Computed values

formula & symmetry & functional & remark & average Fermi velocity [10⁵ m/s] \\
\hline
hcp magnesium & P6$_3$/mmc & PBE & doubtful & 9.486 \\